Calculated properties

Formula, Symmetry, Functional, Density of states within about 0.2 eV of the Fermi level [states/eV per atom]
TaNb2TiN4, P3m1, r²SCAN, 0.328